{"compound": "reaction of MoF6 with CH3OH to form Mo(CH3O)F5 and HF in the gas phase", "method": "PBE0-D3(BJ)//ωB97X-D3(BJ)", "remark": "the same calculation in ωB97M-V missed its lab check on transition metals' reaction enthalpies", "enthalpy of reaction at 298 K [kJ mol⁻¹]": -35.6}
{"compound": "reaction Mo(s) + MoOCl3(g) → 3/2 MoCl2(s) + 1/2 MoO2(s)", "method": "r2SCAN+rVV10//rev-vdW-DF2", "remark": "this method missed its lab check, putting depositions too far uphill", "E_elec(products) − E_elec(reactants) [eV]": -2.80, "reaction free energy at 200 °C with each gas at 1 bar [eV]": -1.49, "reaction free energy at 300 °C with each gas at 1 bar [eV]": -1.23, "reaction free energy at 400 °C with each gas at 1 bar [eV]": -0.97}
{"compound": "O vacancy near the interface of orthorhombic Hf0.5Zr0.5O2(100) on amorphous SiO2", "system": "3.0 Å into the orthorhombic Hf0.5Zr0.5O2 from interface 1, at a site bonded to 2 Hf + 2 Zr", "method": "HSE06", "remark": "one site in one model; this method missed its lab check", "U_eff = E(q+1) + E(q−1) − 2E(q) at q = 0 [eV]": 0.95, "U_eff = E(q+1) + E(q−1) − 2E(q) at q = -1 [eV]": 0.09}
{"compound": "SiH(CH3)2 adsorbed on Ru(0001)", "method": "optB88-vdW//rev-vdW-DF2", "remark": "the same calculation in rev-vdW-DF2 missed its lab check", "E_form (ref. CH4(g), SiH4(g), H2(g)) [eV]": -1.45}
{"compound": "amorphous InGaZnO4 with 6.9 OH per nm²", "system": "surface O atom (bonded to Ga, and to Si of the adsorbate; 0.3 Å below the adsorbate-free surface's top heavy atom; one of 2 alike) beside the adsorbed product of the step O-H* + O-SiH3* → (O)2SiH2* + H2 (earlier: SiH3(NiPr2) binds at O-H and loses NiPr2 as HNiPr2), coverage 0.86 per nm²", "method": "r2SCAN on r2SCAN+rVV10 geometries", "remark": "one small patch, and a learned potential made the glass; the surface is metastable, as it has a lower form; the product may have lower forms", "net Bader charge of the oxygen atom in the ground state [e]": -1.48, "Bader charge of O with the core hole (hole charge included) [e]": -0.84, "CLS_max − CLS_min for O 1s over like atoms (initial state) [eV]": 0.12}
{"compound": "Cu", "space_group": "Fm-3m", "system": "freestanding 3.1 nm thick membrane with (111) surface orientation, made, 15 atomic layers, with 9 N atoms/nm² adsorbed in an ordered layer on the top face, 300 K, current along [1-21]", "method": "PBEsol on rescaled r2SCAN geometries", "remark": "not checked against measurements", "width-normalised Sharvin conductance GSh/W [G₀/nm]": 37.1, "specific ballistic conductance Gb/A [×10¹⁵ S/m²]": 0.932, "specific ballistic conductance (G/A) divided by its bulk value": 0.819, "bulk-normalized conductivity (CRTA, same τ as bulk)": 0.618, "ballistic conductance relative to the clean film along the same crystal direction": 0.850}
{"compound": "α-BeO", "system": "carbon interstitial (C_i), in the lowest form on its migration path", "method": "HSE06", "remark": "a rival form or path lies close; not checked against measurements", "relaxation volume (charge state -2, electron reservoir at the VBM) [Å³]": 19.9, "relaxation volume (charge state -2, electron reservoir at the CBM) [Å³]": 3.9}
{"compound": "non-crystalline Ga-Zn oxide of metal composition Ga:Zn = 5:1", "system": "H that isn't a hydroxyl's at an O vacancy holding one H (charge 0; with one electron trapped on metals)", "method": "LAK on r2SCAN geometries", "remark": "not checked against measurements; a learned potential made the glass; such forms are almost never the stable ones; some sites may ionize in a larger cell; some sites aren't minima in HSE06", "isotropic ¹H hyperfine coupling (mean over the 3 sites where it's bonded to 1 Ga and 1 Zn) [MHz]": 99}
{"compound": "Al(CH3)3Br* → Al(CH3)3* + Br* on W(110)", "method": "optB88-vdW//rev-vdW-DF2", "remark": "this method puts whole depositions too far uphill; a bond is so stretched that an adsorbate may be little more than its pieces", "surface reaction energy ΔE, each adsorbate in its own cell [eV]": 0.05}
{"compound": "interstitial H near the interface of HfO2/SiO2 on Si0.75Ge0.25(001) strained to Si", "system": "1.6 Å into the amorphous SiO2 from interface 1, the upper (001) face of Si0.75Ge0.25 against SiO2, bonded to 1 O at charge +1, bonded to 1 Si at charge -1", "method": "HISS", "remark": "one site in one model; shallow levels aren't counted; a lower state of another sort isn't counted; its depth differs with its charge", "equilibrium charge state with EF = E_VBM of Si0.75Ge0.25 [e]": 1, "stable charge state at the CBM of Si0.75Ge0.25 [e]": -1}
{"compound": "C49 ZrSi2(001) / 7 atomic planes of N-terminated rock-salt TiN(111) / C49 ZrSi2(001) junction", "system": "listed from the bottom up, matched at 4:15:4 surface cells, strained by up to 3.8%, each crystal's close-packed rows turned from the last one's by 5° then 5°", "method": "PBEsol + Landauer transport", "remark": "the same calculation in r2SCAN missed its lab check on sharp joins of pure metals; an idealized interface; may not be converged; a lower structure may exist", "AR [fΩ m²]": 7.98, "mean electron reflectance [%]": 75.6, "area-normalized Landauer conductance [×10¹⁵ S/m²]": 0.09484}
{"compound": "gaseous MoO(NH2)2⁻", "system": "doublet, anion of: diamidooxomolybdenum", "method": "ωB97X-D3(BJ)", "Hirshfeld partial charge on molybdenum [e]": 0.20, "Hirshfeld partial charge on oxygen [e]": -0.51, "net charge of each amido ligand from Hirshfeld population analysis [e]": -0.35, "Hirshfeld ρs(Mo)": 0.94, "Hirshfeld ρs(O)": -0.03, "Hirshfeld spin population per amido ligand": 0.04}
{"compound": "Al3Ru2", "space_group": "I4/mmm", "system": "ruthenium vacancy defect (Vac_Ru)", "method": "RPBE + defect scattering theory", "remark": "not checked against measurements", "average residual resistivity per at.% over crystal directions, dilute limit [μΩ cm per at.%]": 26.7}
{"compound": "MoNF2 adsorbed on Mo/N-terminated β-Mo2N(001)", "method": "rev-vdW-DF2", "shortest Mo(adsorbate)–Mo(surface) bond length [Å]": 2.73, "shortest F–Mo bond length between adsorbate and surface [Å]": 2.14, "shortest N–Mo bond length between adsorbate and surface [Å]": 2.03, "r(Mo–F) within the adsorbate [Å]": 2.03, "r(Mo–N) within the adsorbate [Å]": 1.73}
{"compound": "Cl/Si(100)-(2×1) with Cl-Si-Si-Cl dimers", "system": "etch step (*Si)2(*SiCl)Si• + CF3I(g) → (*Si)2(*SiCl)SiI + CF3(g) (the dangling bond taking I from CF3I), 1.18 nm² cell", "method": "rev-vdW-DF2//r2SCAN+rVV10", "remark": "not checked against measurements", "ΔE (separated reactants → separated products) [eV]": -0.47, "reaction energy ΔEr (free reactants to adsorbed products, desorption excluded) [eV]": -0.63, "energy required to desorb the volatile reaction product [eV]": 0.16}
{"compound": "amorphous SiO2 film surface with an areal OH density of 4.1/nm²", "system": "reaction O-H* + ZnEt2 → O-ZnEt* + C2H6 (ZnEt2 = diethylzinc) at a full inhibitor layer of (dimethylamino)trimethylsilane (bound by SiMe3(NMe2) + H* → SiC3H9* + C2H7N; 2.8 per nm²), less one molecule per cell,, 1.45 nm² cell", "method": "r2SCAN+rVV10", "remark": "one patch of a glass that a learned potential made; the slab has a lower form", "atoms-in-molecules (AIM) charge of the reacting O atom at the transition state [e]": -1.49, "atoms-in-molecules (AIM) charge of the reacting H atom at the transition state [e]": 0.46, "atoms-in-molecules (AIM) charge of the reacting Zn atom at the transition state [e]": 0.95, "atoms-in-molecules (AIM) charge of the reacting C atom at the transition state [e]": -0.41}
{"compound": "SiCl3F_ads → SiCl3_ads + F_ads on silicon-terminated CoSi2(111)", "method": "rev-vdW-DF2", "d(F–Si) at the transition state for the bond being cleaved [Å]": 1.73, "ν‡ (magnitude of the imaginary frequency, fixed slab) [cm-1]": 145, "net atomic Bader charges summed over the adsorbate in the transition state [e]": -0.38, "zero-point vibrational energy correction to the forward reaction barrier [eV]": -0.04}
{"compound": "gas-phase dissociation iPrNH2 → (CH3)2CNH2 + H", "system": "parent molecule: isopropylamine", "method": "CCSD(T)//ωB97X-D3(BJ)", "remark": "not checked against measurements", "bond dissociation energy at 0 K [eV]": 3.86}
{"compound": "SiH3F on Co/Si-terminated CoSi(100)", "method": "RPBE//rev-vdW-DF2", "remark": "the same calculation in rev-vdW-DF2 missed its lab check; some starts fell apart, so it may be short-lived", "chemisorption or physisorption energy (negative if bound) [eV]": -0.62, "E_form (ref. HF(g), SiH4(g), H2(g)) [eV]": -1.60}
{"compound": "hydrogen interstitial (H_i) in amorphous In-Zn oxide with In:Zn = 5:1", "system": "Fermi level at the conduction band minimum, against ½H2", "method": "r2SCAN", "remark": "a learned potential made the glass; not checked against measurements; some of its traps are shallow in r2SCAN, and may ionise in a larger cell", "std. dev. of formation energy over sites, q = -1 [eV]": 0.45}
{"compound": "In-Ga-Zn oxide (amorphous, 1:1:4 metal atomic ratio)", "system": "Ga atom (bonded to 4 O; 3.77 Å from the defect) at interstitial H (charge -1; as a hydroxyl; nearest metals Zn at 2.3 Å, In at 2.6 Å, Ga at 2.7 Å, In at 2.8 Å and Ga at 2.8 Å)", "method": "HSE06 on r2SCAN geometries", "remark": "such values missed their lab check; a learned potential made the glass; it may ionize in a larger cell; metals trap two of the electrons, and in HSE06 such forms are almost never as stable as charge +1; the sign means little, as η is near 1", "C_Q(⁷¹Ga) [MHz]": -14.6}
{"compound": "monoclinic O2Zr", "space_group": "P21/c", "system": "scandium–hydrogen defect pair (Sc_Zr–H_i), charge 0, C1 symmetry, local vibrational mode: the 2nd highest of 3, a bend or wag of H across its bond to O", "method": "HSE06 at r2SCAN's lattice", "harmonic wavenumber [cm-1]": 971}
{"compound": "gaseous ZrCl2(OiPr)⁻", "system": "singlet, anion of: dichloro(isopropoxo)zirconium", "method": "r2SCAN-D4//ωB97X-D3(BJ)", "singlet-to-triplet electronic energy change [eV]": 0.05}
{"compound": "PbTiO3(001) thin-film capacitor (polar tetragonal P4mm phase) with VN(001) electrodes at zero bias (short circuit)", "system": "17 cation planes thick, ending in PbO, rock-salt VN strained to fit the film, abrupt single-domain model", "method": "r2SCAN+rVV10", "remark": "not checked against measurements; the electrode is strained by up to 5.3%; carriers spilled into the film in r2SCAN+rVV10, so barriers and fields reflect a pinned band edge, not the interface", "normal component of the electric field within the film (negative if directed against the polarisation) [MV/cm]": 0.2}
{"compound": "antipolar orthorhombic (Pbca) Hf0.5Zr0.5O2 with W on 12.5% of the cation sites and charge-compensating vacancies on 6.25% of the cation sites", "system": "stress-free, one quasi-random Zr14Hf12W4O64 cell", "method": "r2SCAN", "remark": "not checked against measurements", "computed energy gap (counting any defect levels) [eV]": 2.70}
{"compound": "amorphous Al2O3 with 7.2 OH per nm²", "system": "(dimethylamino)dimethyl(octyl)silane adsorbed, 2.22 nm² cell", "method": "r2SCAN+rVV10", "remark": "crowded by its periodic images; one patch of a glass that a learned potential made; the slab has a lower form", "adsorption-induced change in cell dipole moment, positive with the positive end outward [e Å]": 0.55, "vibrational zero-point term in the adsorption energy [eV]": 0.15, "harmonic adsorption entropy at 250 °C and 1 bar [J/(mol K)]": -280}
{"compound": "the reaction SiBr3* → SiBr2* + Br* on Si-terminated ZrSi2(021) (axes c < a < b)", "method": "optB88-vdW//rev-vdW-DF2", "remark": "not checked against measurements", "surface reaction energy ΔE, each adsorbate in its own cell [eV]": -0.73}
{"compound": "first transition state in the aqueous cleavage of the Si-C bond of Si(OH)3-CH2SiH3 (a cluster model of SiC or SiCO) by acid hydrolysis with H3O⁺", "system": "6 further explicit waters, etchant at 1 mol/L, direct path with no adduct; at this point: H transfer", "method": "ωB97M-V/SMD//B3LYP-D4", "bond order (Wiberg) of the Si–C linkage to the departing fragment": 0.53, "IAO charge on the central Si atom [e]": 1.90, "charge of the departing C atom in the intrinsic atomic orbital basis [e]": -1.13}
{"compound": "Se vacancy with added F near the interface of amorphous HfO2 on monolayer WSe2", "system": "1.6 Å into the monolayer WSe2 from interface 1", "method": "HISS", "remark": "one site in one model; includes a wider rearrangement of the stack; its depth differs with its charge; not checked against measurements", "E_bind of F (isolated-atom reference, positive = stable against loss of the atom), same charge -1 with and without the atom [eV]": 5.28, "E_bind of F (isolated-atom reference, positive = stable against loss of the atom), same charge -2 with and without the atom [eV]": 5.85, "binding energy (positive if bound) relative to a free F atom (Fermi level at mid-gap of monolayer WSe2) [eV]": 5.15, "binding energy (positive if bound) relative to a free F atom (Fermi level at the CBM of monolayer WSe2) [eV]": 5.85}
{"compound": "Cl-terminated (-111) surface of monoclinic HfO2 with 9.2 Cl atoms per nm²", "system": "reaction Hf(CH3)3* + Cl* → Hf vacancy + HfCl(CH3)3(g) at a top Hf atom (originally bonded to 4 O and 3 Cl), 1.31 nm² cell", "method": "HSE06-D3(BJ)//r2SCAN+rVV10", "remark": "not checked against measurements; includes the strain of a crowded layer; may include a rearrangement of the surface", "E_des of the etch product [eV]": 1.79}
{"compound": "surface reaction AlH(CH3)_ads → Al(CH3)_ads + H_ads on RhAl(110), Al/Rh termination", "method": "optB88-vdW//rev-vdW-DF2", "remark": "the same calculation in rev-vdW-DF2 missed its lab check; a bond is so stretched that an adsorbate may be little more than its pieces", "barrier height from the adsorbed reactant to the transition state [eV]": 0.04}
{"compound": "gas-phase dissociative electron attachment e⁻ + AlH(iPr) → AlH + iPr⁻", "method": "B2GP-PLYP-D3(BJ)//ωB97X-D3(BJ)", "remark": "not checked against measurements", "thermodynamic threshold energy at 0 K [eV]": 1.88}